Calculated properties

PtZn₂Cu [Cmmm, orthorhombic] by DFT (r2SCAN) -> mean density of states in a window of roughly ±0.2 eV centred on EF 0.296 states/eV per atom, Fermi velocity averaged over the Fermi surface 8.486 10⁵ m/s, direction-averaged Drude plasma frequency 7.162 eV, direction-averaged resistivity scaling figure of merit (ρ0λ) 9.860 10⁻¹⁶ Ω m²
NaLi₂AgI₄ [I-42m, tetragonal], uniaxial strain ∥ [110]: -1.5% by DFT (r2SCAN) -> average volume per atom 36 A^3/atom
LiCdPSe4 [I-4] by DFT (PBEsol) -> wavenumber of the lowest-lying optical phonon at the Brillouin zone centre (negative if imaginary) 34.41 cm⁻¹, mean electronic dielectric constant ε∞ 5.968, long-wavelength index of refraction (isotropic average) 2.443, optical anisotropy Δn (ne − no) 0.009
La₃P₂ [C2/m, monoclinic] by HSE12 -> calculated energy band gap 0.0 eV
ordered Mg₀.₄Zn₀.₂Cd₀.₄S₀.₄Te₀.₆ [Cm, monoclinic] by MACE-MPA-0 (machine-learned potential) -> modulus of rigidity (Hill average) 15.65 GPa, Young's modulus (Voigt–Reuss–Hill average) 41.35 GPa, ω_max(Γ) of the simulation cell 301.2 cm⁻¹, ΔE_mix vs. Imm2 Mg₂Cd₃S₂Te₃ and Imm2 Mg₂Zn₃S₂Te₃ 8.274 meV atom⁻¹, Voigt-Reuss-Hill Poisson ratio ν_VRH 0.321, vL (polycrystal) 3.692 km s⁻¹
PtNi₂Pb [I-4m2, tetragonal], fixed PtNi₂Ga cell by PBEsol+SOC -> mean density of states in a window of roughly ±0.2 eV centred on EF 0.484 states/eV per atom, maximum spin magnetic moment on a single atom 0.000 μB
HfTa2NbC4 [Pmmm] by PET-OMAD-S (machine-learned potential) -> bulk modulus K 280 GPa
NbTa₂VC₂ [Pm, monoclinic] by PET-OMAD-S (machine-learned potential) (remark: without LO-TO splitting) -> highest-frequency Γ mode without LO–TO splitting 707 cm⁻¹
SrHgIn₂Ge [I4mm, tetragonal], (110) biaxial strain, ε = -0.8% by DFT-LDA (remark: doubtful) -> mean density of states in a window of roughly ±0.2 eV centred on EF 0.307 states/eV per atom
Hf₂ZrCN₂ [P3m1, trigonal], +3% strain along [11-20], no Poisson relaxation by DFT (r2SCAN) -> wavenumber of the lowest-lying optical phonon at the Brillouin zone centre (negative if imaginary) 85.77 cm⁻¹
Zr₃Nb₃N₄ [R32, rhombohedral], fixed Zr₃Mo₃N₄ cell by optB88-vdW -> calculated energy band gap 0.0 eV
Ga₂AlN₃ [I-4m2, tetragonal], uniaxial strain ∥ [110]: +1.6% by LAK -> average volume per atom 11 A^3/atom
ordered Cs₀.₅K₀.₅InO [Cm, monoclinic], under +1.2% shear between [001] and [010] by HISS -> calculated energy band gap 1.4 eV
Li₂ZnGeS₂Se₂ [C2, monoclinic] by DFT-LDA -> calculated direct band gap 1.596 eV
Mg₂ZnO₃ [I4/mmm, tetragonal], uniaxial strain ∥ [110]: +2.4% by evGW0@PBEsol -> calculated energy band gap 4.8 eV
ScZr₂Al [P4/mmm, tetragonal] by SevenNet-l3i5 (machine-learned potential) -> average volume per atom 21 A^3/atom
Mn₇Al₂ [P-3m1, trigonal] by DFT (r2SCAN) (remark: doubtful; without LO-TO splitting) -> highest-frequency Γ mode without LO–TO splitting 341 cm⁻¹
Ca₂MgS₃ [P-3m1, trigonal] by SevenNet-0 (machine-learned potential) -> bulk modulus K 64 GPa
PbSn2Se3 [Immm] by DFT (r2SCAN) -> density ρ 6.745 g/cc, mean nearest-neighbour (NN) spacing 3.008 Å, unit cell dimension a 4.289 Å, lattice parameter b 6.072 Å, unit-cell parameter c 12.88 Å, average nearest-neighbor distance at the 6-coordinate Se site 3.036 Å
ordered Cd₀.₇₅Zn₀.₂₅Se₀.₇₅Te₀.₂₅ [Cm, monoclinic], under 3 GPa by PET-OMAD-S (machine-learned potential) (remark: without LO-TO splitting) -> highest-frequency Γ mode without LO–TO splitting 215 cm⁻¹
Rh2Co3Ni [C2/m] by SevenNet-l3i5 (machine-learned potential) -> modulus of rigidity (Hill average) 93.12 GPa, Young's modulus (Voigt–Reuss–Hill average) 245.2 GPa, Voigt-Reuss-Hill Poisson ratio ν_VRH 0.317, vL (polycrystal) 5.883 km s⁻¹, S-wave velocity of the polycrystalline material 3.047 km s⁻¹, ΘD (elastic) 441.4 K
TaWGeSi3 [P4mm] by PET-MAD-S 1.6 (machine-learned potential) -> ΔHf -0.2 eV/atom
Ca2ZrTiO6 [C2/m] by r²SCAN+D3(BJ)-ATM (remark: doubtful) -> hole effective mass mh* harmonically averaged over directions 2.131 mₑ
RbLi₂AsBr₆ [R-3, rhombohedral] by DFT (r2SCAN) -> ΔHf -1.4 eV/atom
ordered Hg₀.₈Zn₀.₂S [I-4m2, tetragonal] by SevenNet-0 (machine-learned potential) -> stiffness matrix element C44 20.07 GPa, Voigt-Reuss-Hill Poisson ratio ν_VRH 0.375, vL (polycrystal) 3.224 km s⁻¹, S-wave velocity of the polycrystalline material 1.441 km s⁻¹, ΘD (elastic) 164.2 K
CNH₆F [R3m, rhombohedral] by HSE06+D3 -> wavenumber of the lowest-lying optical phonon at the Brillouin zone centre (negative if imaginary) 125.6 cm⁻¹
LaPtGa3 [I4mm] by PET-OMAD-S (machine-learned potential) -> wavenumber of the lowest-lying optical phonon at the Brillouin zone centre (negative if imaginary) 60.15 cm⁻¹
CaGa₂As₂ [R-3m, rhombohedral] by DFT (r2SCAN) -> average volume per atom 23 A^3/atom
PdNiAs [P-62m] by PBEsol+DMFT -> calculated energy band gap 0.0 eV
Zr₂N₂Te [P6₃/mmc, hexagonal], under 10 GPa by DFT (PBEsol) -> wavenumber of the lowest-lying optical phonon at the Brillouin zone centre (negative if imaginary) 82.84 cm⁻¹
BaIn3Sb [I4mm] by hybrid DFT (HSE06) -> calculated energy band gap 0.0 eV
KLaS₂ [R-3m, rhombohedral], uniaxial strain ∥ [1-100]: +1.5% by hybrid DFT (HSE06) -> wavenumber of the lowest-lying optical phonon at the Brillouin zone centre (negative if imaginary) 88.96 cm⁻¹